hybrid DFT (HSE06) predicts that Al on Hf's site next to Ta on Hf's site in HfO2 in Pca21 (in its lowest form at each charge) (remark: not checked against measurements) has a relaxation volume at charge +1, Fermi level at the top of the valence band of -5.7 Å^3 and a defect relaxation volume in charge state +1 at E_F = E_CBM of -4.3 Å^3.

rev-vdW-DF2//r2SCAN+rVV10 gives the reaction O-H* + SiMe3(NEt2) → O-SiMe3* + HNEt2 (first ligand exchange) on amorphous SiO2 surface with an OH density of 4.1 nm⁻² (A = 1.45 nm² per surface cell) (remark: r2SCAN+rVV10 missed its lab check on barriers; a higher saddle may lie on the way; one patch of a glass that a learned potential made; the reference surface relaxed to a lower form; the saddle covers only a later part of the step; the saddle covers only part of the step) an E_b,rev referenced to the adsorbed products of 0.86 eV.